Calculated properties

Task: estimate the a collision-limit estimate on r²SCAN-D4//PBE0-D3(BJ) result for the gas-phase reaction GeMeF3 → GeF3 + Me (remark: not checked against measurements).
Answer: log10 of an upper bound on the high-pressure rate constant in s⁻¹ (200 °C) -18.4, log10 of an upper bound on the high-pressure rate constant in s⁻¹ (300 °C) -12.0 and log10 of an upper bound on the high-pressure rate constant in s⁻¹ (400 °C) -7.5

Q: What does RPBE//rev-vdW-DF2 give for SiH4 on the (111) surface of molybdenum (remark: the same calculation in rev-vdW-DF2 missed its lab check; some starts fell apart, so it may be short-lived)?
A: The adsorption energy (negative if bound) is -0.84 eV.

Q: What does PBE0-D3(BJ)//ωB97X-D3(BJ) give for the gas-phase ligand-exchange reaction BBr3 + BH3 → BHBr2 + BH2Br (remark: not checked against measurements)?
A: The transition-state enthalpy at 298 K (relative to the separated reactants, singlet path, step 2 of 2) is -34.4 kJ/mol.

Q: What does transition-state theory on optB88-vdW//r²SCAN+rVV10 give for MoCl5 adsorbed on a full inhibitor layer of pyrrole (bound by pyrrole → C4H4N* + ½ H2; 4.7 per nm²) on pristine W(110) (supercell area of 1.48 nm²) (remark: not checked against measurements; each molecule is taken to wait as the bound ion; the adsorbed precursor is ionized, so this holds only at about one per cell; with estimated vibrations)?
A: The Arrhenius activation energy of molecular desorption (400 °C) is 1.87 eV, the log10 of the rate constant of molecular desorption in s⁻¹ (250 °C) is -1.2, the log10 of the rate constant of molecular desorption in s⁻¹ (400 °C) is 2.9 and the log10 of the rate constant of molecular desorption in s⁻¹ (550 °C) is 5.4.

Task: estimate the r²SCAN-D4//ωB97X-D3(BJ) result for the gas-phase dissociative electron attachment e⁻ + SnCl4(NMe3) → SnCl3(NMe3)⁻ (as loosely held pieces) + Cl (remark: not checked against measurements).
Answer: thermochemical threshold energy at 0 K 0.07 eV

Task: estimate the HISS + one-dimensional multiphonon theory with HSE06 coupling result for Co on Zr's site in monoclinic ZrO2 (P21/c) (net spin 4 μB at charge -1 and 3 μB at charge -2) (remark: the host also self-traps holes; from an extrapolated curve; other routes probably dominate; depends on where the coupling is taken; such values missed their lab check badly, and real capture can be far faster).
Answer: direct multiphonon capture cross-section at 300 K (hole capture at charge -2) 3.1e-17 cm²

Q: What does r²SCAN-D4//ωB97X-D3(BJ) give for gaseous GaMe (name: methylgallium) (remark: not checked against measurements)?
A: The adiabatic ionization energy is 7.72 eV.

Task: estimate the HSE result for selenium-site tin (Sn(Se)) in monoclinic As2Se3 (occupying 4e with 2 As neighbours at an average 2.41 Å) (remark: a further charge may be stable).
Answer: highest stable charge 2 e

Q: What does PBEsol ΔSCF on r²SCAN+rVV10 geometries give for an O atom (in C2H4O2; bonded to H and C; donating an H bond to O) of reacted acetic acid (turned into C3H7O2 (with CH3 from the slab, on Si)) on a-SiO2 (4.1 Si-CH3/nm²) (surface coverage 0.69 nm⁻²) (remark: not checked against measurements; one small patch, and a learned potential made the glass; other products may be lower)?
A: The core-level O 1s binding-energy shift (relative to O bonded to H and C in gaseous AcOH) is -2.95 eV.

Task: estimate the PBE0-D3(BJ)//ωB97X-D3(BJ) result for the gas-phase protolysis Zn(C2H5)2 + HN(CH3)2 → Zn(N(CH3)2)(C2H5) + C2H6 (remark: the same calculation in ωB97M-V missed its lab check on activation energies).
Answer: activation enthalpy at 298 K (from separated reactants, singlet path) 79.3 kJ/mol

Q: What does B2GP-PLYP-D3(BJ)//ωB97X-D3(BJ) give for the gas-phase dissociative electron attachment e⁻ + TaCl5(NH3) → TaCl4(NH3)⁻ + Cl (remark: not checked against measurements)?
A: The thermochemical threshold energy at 0 K is 2.39 eV.

Task: estimate the harmonic transition-state theory on RPBE//rev-vdW-DF2 result for the reaction Ru(EtCp)2* → Ru(cyclo[C(CHCH3)CHCHCHCH])(EtCp)* + H* on Ru(0001) precovered with 1.3 (EtCp) per nm² (A = 1.59 nm²) (remark: may be too fast, as any rise to the separated fragments isn't counted; the reactant is unbound in this method, so this means little).
Answer: log10 of the forward rate constant in s⁻¹ (200 °C) 4.0, log10 of the forward rate constant in s⁻¹ (300 °C) 5.6 and log10 of the forward rate constant in s⁻¹ (400 °C) 6.7

Q: What does r²SCAN-D4//ωB97X-D3(BJ) give for the gas-phase dissociative ionization e⁻ + GaMeF2 → GaMeF⁺ + F + 2 e⁻ (remark: not checked against measurements)?
A: The thermochemical threshold energy at 0 K is 12.81 eV.

Q: What does HSE06 (relaxed in HSE06) give for self-trapped holes (a peroxide at charge +2) in amorphous Ga2O3 (remark: a learned potential made the glass; not checked against measurements, and a related check on crystals missed)?
A: The standard deviation over sites at the top of the valence band of the transition level (+2/0) is 0.21 eV, the standard deviation over sites at the top of the valence band of the transition level (+2/+1) is 0.33 eV, the standard deviation over sites at the top of the valence band of the transition level (+1/0) is 0.24 eV, the standard deviation over sites at the top of the valence band of the transition level above valence band (+2/0) is 0.14 eV, the standard deviation over sites at the top of the valence band of the transition level above valence band (+2/+1) is 0.29 eV and the standard deviation over sites at the top of the valence band of the transition level above valence band (+1/0) is 0.17 eV.

Q: What does ωB97M-V/SMD//B3LYP-D4 give for the second reaction intermediate (IM2) in the aqueous-phase In–As scission of the InAs model cluster In(OH)2(H2O)-AsH2 by HF (3 further explicit waters, etchant at 1 mol/L, a path on which the metal first binds the new group; at this point: with the bond whole and a new group other than water on the metal)?
A: The In-As Wiberg bond order (bond to the leaving group) is 0.50, the intrinsic atomic orbital charge on the central In is 1.51 e, the intrinsic atomic orbital charge on the leaving As is 0.30 e and the In-F Wiberg bond order (new bond) is 0.43.

Q: What does optB88-vdW//rev-vdW-DF2 give for adsorbed H2 on the Mo–Si-terminated t-MoSi2(110) surface (t = tetragonal) (remark: the same calculation in rev-vdW-DF2 missed its lab check)?
A: The adsorption energy (negative if bound) is -0.55 eV.

Q: What does PBEsol + Landauer transport give for the Ir(111)/PtSi(010) interface (fcc/MnP structure) (sequence from the lowest layer up, 15:3 near-coincidence of surface cells, strains within 2.9%, 4° rotation between one crystal's close-packed rows and the next's) (remark: the same calculation in r2SCAN missed its lab check on sharp joins of pure metals; an idealized interface)?
A: The specific resistance is 1.72 fΩ m², the mean electron reflection probability (incident from the lower Ir) is 83.0 %, the mean electron reflection probability (incident from the upper PtSi) is 27.0 % and the Landauer conductance per area is 0.3196 ×10¹⁵ S/m².

Q: What does r²SCAN-D4//PBE0-D3(BJ) give for the gas-phase reaction Te(iBu)2 → TeH(iBu) + Me2C=CH2 (remark: not checked against measurements)?
A: The reaction enthalpy at 298 K is 77.6 kJ/mol.

Task: estimate the r²SCAN result for an In atom (bonded to 5 O at 2.08 to 2.28 Å) in amorphous In-Ga-Zn-O (In:Ga:Zn = 1:2:1) (undefected host, quenched structure no. 1) (remark: such values missed their lab check, which had only other elements; a learned potential made the glass).
Answer: quadrupole coupling C_Q of ¹¹⁵In 224 MHz and field-gradient asymmetry η 0.54

Q: What does GGA-PBEsol give for a single iridium adatom at the B-type step edge, with its triangular microfacet, on rhodium (111) (remark: the same calculation in r2SCAN+rVV10 missed its lab check on metal adatoms; one such structure, met by chance)?
A: The adsorption energy from the free atom, once it has entered or rearranged the surface is -7.632 eV.

Q: What does PBE0-D4//rev-vdW-DF2 give for solid Zr(C7H13N2)2(NMe2)2 (C7H13N2 has SMILES CN=C(C)C=C(C)[N-]C) (molecular crystal in the P21/c structure, primitive cell of 4 formula units) (remark: the same calculation in rev-vdW-DF2 missed its lab check on differences between like compounds)?
A: The static sublimation energy (no vibrations) is 110.5 kJ/mol, the sublimation enthalpy at 298 K (estimated as the static energy minus 2RT) is 105.6 kJ/mol and the D4 dispersion part of the static sublimation energy is 133.0 kJ/mol.

Task: estimate the HSE06 ΔSCF on r²SCAN geometries result for a Zn atom (neighbours O at 1.92, 2.08 and 2.13 Å; H at 1.63 Å; nearest metal Ga at 3.14 Å; 1.63 Å from the defect) at interstitial H (charge -1; as H on metal; nearest metals Zn at 1.6 Å, Ga at 1.9 Å, Zn at 2.7 Å, Zn at 3.0 Å and Zn at 3.6 Å) in InGaZnO4 in the amorphous state (remark: not checked against measurements; a learned potential made the glass; usually not the lowest form at this charge; without the cell's charged background, about 0.2 eV higher per unit of positive charge).
Answer: core-level Zn 2p binding-energy shift (relative to its element's mean in the defect-free film) 0.06 eV

Q: What does transition-state theory on optB88-vdW//r²SCAN+rVV10 give for the reaction N-H* + Ru(tmm)(CO)3 → N-Ru(CO)3(tmm·H)* (Ru(tmm)(CO)3 = tricarbonyl(trimethylenemethane)ruthenium) at a full inhibitor layer of acetylacetone (enol) (bound by Hacac + NH2* → C5H7O2* + NH3; 3.4 per nm²), less one molecule per cell, on amorphous Si3N4 surface with 4.3 NH2 nm⁻² and 4.3 NH nm⁻² (1.16 nm² slab cell, gas phase at 10 Pa) (remark: not checked against measurements; its edge-sharing tetrahedra may be unusually reactive; one patch of a glass that a learned potential made; the slab has a lower form; with estimated vibrations)?
A: The log10 of the rate constant of the reaction from the adsorbed state in s⁻¹ (250 °C) is -13.2.

Q: What does rev-vdW-DF2 give for CH3C(CH2)NC(CH3)NC(CH2)CH3* dissociation to CH3C(CH2)NC(CH3)NC(CH2)CH2* + H* on Ni-terminated δ-Ni2Si(100) (cell axes ordered b < a < c)?
A: The C-H distance in the transition state (breaking bond) is 1.62 Å, the magnitude of the transition state's imaginary frequency (rigid slab) is 755 cm-1, the net Bader charge on the adsorbate in the transition state is -1.02 e and the zero-point correction to the forward barrier is -0.17 eV.